Calculated properties

1. Mg4Zn3O7 [#166], R-3m order with 14% unlike pairs: MACE-MPA-0 (machine-learned potential) energy relative to the R-3m order with 43% unlike pairs 2.006 meV/atom